Computed values

dimerized Si(100) slab (2×1 reconstruction, one terminal H per dimer atom), band of the symmetric Si-Cl stretch of Cl bonded to Si (mixed with the motion of the slab's own bonds; Si-Si stretch of Si bonded to three Cl and Si; one mode per cell) at the reacting site after the step Si-H* + SiCl4 → Si-SiCl3* + HCl, 1.2 nm² cell by PBEsol (remark: the product may have lower forms) -> mean length of the bonds involved in the stretch 2.055 Å
monoclinic (P21/c) Hf0.5Zr0.5O2 with Sb on 6.25% of the cation sites and compensating vacancies on 1.56% of the O sites, stress-free, one quasi-random Hf15Zr15Sb2O63 cell by LDA -> one third of the trace of the static dielectric tensor at fixed strain 19.6, smallest principal component of the clamped static dielectric tensor 16.6, intermediate principal static dielectric constant at constant strain 20.5, largest principal low-frequency dielectric constant, clamped (fixed strain) 21.9
alpha-Al2O3 (space group R-3c, no. 167), point defect Cr_Al, charge 0, spin 3/2, about C3 symmetry, nucleus: Al with 6 O at 1.85 to 1.97 Å, 3.49 Å from the atom with the most spin, mean of 3 alike by PBEsol on HSE06 geometries (remark: the isotropic part lacks core polarization) -> ²⁷Al Fermi contact coupling A_iso 2.42 MHz, axial part b of the aluminum-27 hyperfine interaction (A∥ = A_iso + 2b) 0.57 MHz
wurtzite CoO(0001) with 5.7 bridging OH per nm² (a model of native cobalt oxide), reaction O-H* + RuCp2 → O-Ru(C5H5)* + CpH (RuCp2 = bis(cyclopentadienyl)ruthenium), 1.40 nm² cell, gas at 10 Pa by transition-state theory on rev-vdW-DF2//r2SCAN+rVV10 (remark: this method missed its lab check on sticking probabilities; this method nearly closes the oxide's gap; with estimated vibrations) -> log10 of the site-normalised net rate (s⁻¹) at 150 °C, parallel reactions not considered -12.9, log10 of the site-normalised net rate (s⁻¹) at 250 °C, parallel reactions not considered -10.3, log10 of the site-normalised net rate (s⁻¹) at 350 °C, parallel reactions not considered -8.6, log10 of the site-normalised net rate (s⁻¹) at 450 °C, parallel reactions not considered -7.3